Computed values

Within r2SCAN, FePdPtZn (I-4m2) is found to have a plasma frequency of 5.51 eV, a rms Fermi velocity of 7.19 ×10⁵ m/s, a resistivity times mean free path of 16.4 ×10⁻¹⁶ Ω m², a lowest plasma frequency of 4.94 eV, a highest plasma frequency of 6.50 eV and a resistivity times mean free path along best axis of 13.3 ×10⁻¹⁶ Ω m². Ti3CrRh2 (Cmmm) was studied in r2SCAN, where its plasma frequency equals 3.34 eV, its rms Fermi velocity equals 4.19 ×10⁵ m/s, its resistivity times mean free path equals 20.1 ×10⁻¹⁶ Ω m², its lowest plasma frequency equals 2.90 eV, its highest plasma frequency equals 3.69 eV and its resistivity times mean free path along best axis equals 15.2 ×10⁻¹⁶ Ω m².